Simulation summary

HSE run on sapphire (Al₂O₃), V_O–Ge_Al, most stable configuration of each charge state (remark: not checked against measurements) finished: change in defect formation energy at -1.5% volumetric strain under hydrostatic deformation, charge state +1, Fermi level at the VBM = 27 meV, change in defect formation energy at +1.5% volumetric strain under hydrostatic deformation, charge state +1, Fermi level at the VBM = -36 meV, ΔE_form (-2% biaxial strain, (001) plane, q = +1, EF at VBM) = 87 meV, ΔE_form (+2% biaxial strain, (001) plane, q = +1, EF at VBM) = 65 meV, change in defect formation energy at -1% strain under uniaxial stress along [100] for charge state +1, most favorable orientation, Fermi level at the VBM = -20 meV, change in defect formation energy at +1% strain under uniaxial stress along [100] for charge state +1, most favorable orientation, Fermi level at the VBM = -30 meV
rev-vdW-DF2 run on an adatom of W on free-standing monolayer 2H-MoS2 (remark: the same atoms are lower as another defect; such values missed their lab check) finished: charge-state transition level (+2/+1) referenced to the VBM = -0.44 eV, charge-state transition level (+2/+1) under the CBM = 2.16 eV, vacuum-aligned ε(+2/+1) = -6.60 eV, charge-state transition level (+1/0) referenced to the VBM = 0.48 eV, charge-state transition level (+1/0) under the CBM = 1.25 eV, vacuum-aligned ε(+1/0) = -5.68 eV
PBE0-D3(BJ)/SMD//B3LYP-D4 with no outer waters run on aqueous-phase reaction [Zr(OH)₂(H₂O)₆]²⁺ + C₂H₅NO₂ → [Zr(C₂H₅NO₂)(OH)₂(H₂O)₄]²⁺ + 2 H₂O, ligand, in any protonation state: glycinate (remark: not checked against measurements, and ωB97M-V/SMD's mean absolute error on binding constants is 8.1 log units) finished: logarithmic equilibrium constant log K at 25 °C = 6.7
r²SCAN on HSE06 geometries run on bixbyite In2O3 in Ia-3, Zn on In's site, charge 0, spin 1/2, on the In site with 6 O at a mean 2.19 Å, about C2 symmetry, nucleus: In with 6 O at 2.17 to 2.22 Å, 2.22 Å from the atom with the most spin, mean of 2 alike (remark: a lower, rearranged state exists; the isotropic part lacks core polarization) finished: A_iso(¹¹⁵In) = -72.4 MHz, anisotropic ¹¹⁵In hyperfine interaction constant b (A∥ = a + 2b) = -0.55 MHz
HSE06 ΔSCF on r²SCAN+rVV10 geometries run on amorphous Si3N4 with 4.3 F and 4.3 NH per nm², surface Si atom (bonded to F and 3 N; 1.5 Å below the surface's top heavy atom; one of 4 alike) (remark: its lab check passed, but had no case like this; one small patch, and a learned potential made the glass; the surface is metastable, as it has a lower form) finished: vacuum-referenced Si 2p3/2 core-level binding energy calibrated against one experimental peak = 108.08 eV, ΔEB(Si 2p3/2) relative to the substrate line = 0.99 eV
HSE06 on r²SCAN geometries run on amorphous form of InGaZnO₄, O vacancy (charge +1; the missing O was bonded to 3 In and 1 Zn; nearest metals Zn at 1.8 Å, In at 2.0 Å, In at 2.3 Å, In at 2.5 Å and Ga at 3.6 Å) (remark: not checked against measurements; a learned potential made the glass; this form is never the stable one in HSE06) finished: standard deviation of the complete electron paramagnetic resonance line shape from hyperfine coupling to indium, gallium and hydrogen nuclei = 123.1 mT, standard deviation σ of the entire In, Ga and H hyperfine pattern in ESR after removing the nucleus with the largest contribution = 34.4 mT, participation ratio P of the spin distribution (~170-atom cell, whole cell = 1) = 0.062
TASK run on O_i point defect near the interface of a-Al₂O₃ on a-InGaZnO₄, 2.3 Å into the amorphous Al2O3 from interface 1, bonded to 1 Al + 1 In + 1 O at charge +1, bonded to 2 Al + 1 In at charge -2 (remark: one site in one model; includes a wider rearrangement of the stack; the defect moves or rebonds away from this site; not converged with the cell's size; the same calculation in HSE06 missed its lab check) finished: effective correlation energy U for defect charge q = 0 = 0.53 eV, effective correlation energy U for defect charge q = -1 = 0.11 eV
PBEsol on HSE06 geometries run on beta-Ga₂O₃, P_O defect, charge state +2, total spin 1/2, O site with CN = 3 (avg. O–Ga 1.91 Å), point group ≈ C1 (remark: this charge is never the stable one) finished: sum of Ga atomic spin populations = 0.10 electrons, sum of O atomic spin populations = 0.37 electrons, sum of P atomic spin populations = 0.53 electrons
optB88-vdW//rev-vdW-DF2 run on Ti(HN(CH₃)₂)(NH)* → Ti(NH)* + HN(CH₃)₂* on the N/Ti-terminated TiN(100) surface (remark: this method puts whole depositions too far uphill) finished: reaction energy relative to isolated adsorbed species, without coadsorbate interactions = 0.42 eV
HSE06 on r²SCAN geometries run on one additional Al atom in an amorphous borosilicate network with four B atoms per 15 Si atoms, charge state q = +1, electron chemical potential at midgap, average over the cells' most stable sites (remark: not checked against measurements; the glass is a bond-switching model) finished: solution energy with a gas-phase Al atom as reference = -2.25 eV
r²SCAN run on Si site occupied by Al in a stack of amorphous SiO₂ between two Ru(0001) contacts with an extra 1.1 O per nm², in a-SiO₂, 10.3 Å from the outermost atomic plane of the electrode at interface 1, coordinated by 4 O, 10.5×10¹³ cm⁻² (remark: one site in one model) finished: charge state q(EF = EF,electrode) = -1 e, number of electrons transferred from the defect to the electrode (Bader) = -0.53, net atomic charge of Al from Bader analysis = 2.59 e, shortest interatomic distance from the Al atom to a bonded neighbor, O = 1.7 Å
ωB97M-V//ωB97X-D3(BJ) run on the gas-phase ion-pair formation e⁻ + Hf(NH2)2(NMe2)2 → Hf(NH2)2(NMe2)⁺ + NMe2⁻ + e⁻ (remark: not checked against measurements) finished: thermodynamic threshold (T = 0 K) = 9.19 eV
GGA-PBEsol run on H-terminated Si(111) (one H per surface Si atom), band of the Si-H stretch of SiH bonded to three Si (the lower in wavenumber of 2 such; one mode per cell) at the reacting site after the step Si-H* + SiMe3(NMe2) → Si-SiMe3* + HNMe2, cell area 1.2 nm² (remark: not checked against measurements; the product may have lower forms; rough, from few k-points) finished: IR intensity per cell summed over both in-plane directions = 1.1 km/mol
PBEsol on HSE06 geometries run on 4H-SiC in P6₃mc, No. 186, V_Si–P_Si, 4H polytype, charge -1, spin 1, on the hexagonal site of Si and the quasi-cubic site of Si, about Cs symmetry, nucleus: Si with 4 C at 1.83 to 1.92 Å, 1.83 Å from the atom with the most spin, mean of 2 alike (remark: the isotropic part lacks core polarization) finished: isotropic part of the ²⁹Si hyperfine tensor = 8.88 MHz, anisotropic part b of the silicon-29 hyperfine interaction (where A∥ = a + 2b) = -0.73 MHz
optB88-vdW//rev-vdW-DF2 run on TiI₂(a) → TiI(a) + I(a) on the Si-terminated (111) face of TiSi₂, Strukturbericht C54 (remark: the same calculation in rev-vdW-DF2 missed its lab check) finished: activation barrier relative to the adsorbed reactant = 0.24 eV
optB88-vdW//rev-vdW-DF2 run on reaction CH₂CHCHCHCHCHCC* + O* → CHCHCHCHCHCHCC* + OH* on the Cu(111) surface (remark: not checked against measurements) finished: reaction energy relative to isolated adsorbed species, without coadsorbate interactions = 0.21 eV
ωB97M-V//ωB97X-D3(BJ) run on gas-phase ion-pair formation e⁻ + ScH(OMe)2 → Sc(OMe)2⁺ + H⁻ + e⁻ (remark: not checked against measurements) finished: thermodynamic threshold (T = 0 K) = 8.04 eV
optB88-vdW//rev-vdW-DF2 run on elementary step SiCl₃N(CH₃)₂* → SiCl₂N(CH₃)₂* + Cl* at the Co/Si-terminated (110) surface of CoSi₂ (remark: the same calculation in rev-vdW-DF2 missed its lab check) finished: activation barrier relative to the adsorbed reactant = 0.48 eV, TS energy vs. gas-phase reactant = -0.37 eV
r²SCAN-D4//ωB97X-D3(BJ) run on the gas-phase ion-pair formation e⁻ + SiH(OMe)2 → SiH(OMe)⁻ + OCH3⁺ (rearranged) + e⁻ (remark: not checked against measurements) finished: thermodynamic threshold (T = 0 K) = 10.25 eV
rev-vdW-DF2 run on amorphous SiO2 with 4.1 OH per nm², band of the O-H stretch of hydrogen-bonded OH bonded to Si (the lower in wavenumber of 2 such; one mode per cell) at the reacting site before the step O-H* + SiMe2(NMe2)2 → O-SiMe(NMe2)2* + CH4, 1.5 nm² cell (remark: not checked against measurements; one small patch, and a learned potential made the glass) finished: IR intensity per cell with the field normal to the surface = 0.0 km/mol
DD-RSH-CAM run on MgO in Fm-3m, interstitial F (remark: the guest may have taken a host atom's site; this charge state isn't settled) finished: minimum F–Mg interatomic distance in charge state +2 = 2.10 Å
r²SCAN-D4//ωB97X-D3(BJ) run on the gas-phase dissociative ionization e⁻ + Mo(CO)2(PMe3) → Mo(CO)(PMe3)⁺ + CO + 2 e⁻ (remark: not checked against measurements) finished: thermodynamic threshold (T = 0 K) = 8.54 eV
r²SCAN+rVV10 run on P42/nmc HfO₂ containing 12.5 cation% Gd, 6.25 cation% Si and compensating vacancies on 3.12% of O sites, zero pressure, one Hf₂₆Gd₄Si₂O₆₂ SQS (remark: the tetragonal cell is distorted, and is tetragonal only on average) finished: CN_eff(O) = 3.1, mean interatomic distance from O to its bonded neighbors = 2.084 Å
r²SCAN on r²SCAN+rVV10 geometries run on bare Mo(110), intact adsorbed MeOH, coverage 0.89 per nm² (remark: at best metastable, as a reacted form is lower) finished: WF after adsorption = 3.91 eV